First-principles data

PdRhAs in P4/nmm (uniaxial [100] strain of +0.8%) was studied in PET-OMat-S (machine-learned potential), where its energy relative to the unstrained cell equals 0.421 meV/atom and its uniaxial stress, positive in tension equals 0.943 GPa.
IrCo2Mn3Si6 in C2/m was studied in HSE06 hybrid DFT, where its elastic Debye temperature equals 487.1 K.